Calculated properties

With DD-RSH-CAM, we obtain for Na₃InCl₆ in R3̄, No. 148 a theoretical widest gap near the Fermi level of 7.118 eV and a theoretical gap between filled and empty levels of 7.118 eV. Calculations on the (110) surface plane of Hf₅Pd₃ in P4/mmm, No. 123 (9.1 Å thick layer) with PBEsol yield a surface energy of 1.91 J/m2. With HSE06, we obtain for NaAlSe2 in I-42d an electron effective mass of 0.23 m_e. Calculations on the (112̄0) surface plane of SrPtSb in P6̄m2, No. 187 (11.3 Å thick layer) with MS-B86bl yield a density of states within about 0.2 eV of the Fermi level of 0.466 states/eV per atom. With WC, we obtain for La2Pt2Pd4B in I4/mmm a density of states within about 0.4 eV of the Fermi level of 0.353 states/eV per atom. Calculations on Ge₇Si₅ in Pm, No. 6 with vdW-DF-cx yield a theoretical widest gap near the Fermi level of 0.513 eV and a theoretical gap between filled and empty levels of 0.513 eV. Calculations on the (110) surface plane of Tl₂ZrBr₆ in C2/m, No. 12 (11.9 Å thick layer) with HSE06 yield a mean distance to the nearest neighbour of 2.788 Å and a shortest distance between two atoms of 2.615 Å. Calculations on Co₄V₂SiGe₃ in Amm2, No. 38 with r2SCAN+rVV10 (remark: doubtful: it includes the strain energy of another functional's geometry) yield a formation energy of -0.03 eV/atom. With rev-vdW-DF2, we obtain for Pb substituting for Ca (Pb_Ca) in CaYSe₂ in P4/mmm, No. 123 (1 of 8 replaced) a density of states within about 0.4 eV of the Fermi level of 0.324 states/eV per atom. Calculations on RhIn₂ in Fm3̄m, No. 225 with PBEsol yield a density of states within about 0.2 eV of the Fermi level of 0.510 states/eV per atom, a mean Fermi velocity of 8.547 10⁵ m/s, a shear modulus (Hill average) of 31.89 GPa, a Young's modulus (Hill average) of 87.17 GPa, an elastic constant C11 of 151.4 GPa and an elastic constant C12 of 87.88 GPa. With PBEsol, we obtain for the (11-20) surface of IrRhCoCu in P3m1 (4.0 Å film) a work function of 4.49 eV. Calculations on the (001) surface plane of VPd₂NiGe₂ in P4̄m2, No. 115 (19.9 Å thick layer) with r2SCAN yield a density of states within about 0.2 eV of the Fermi level of 0.530 states/eV per atom, a spin polarisation near the Fermi level of -38.37 % and a largest spin moment on one atom of 1.874 μB.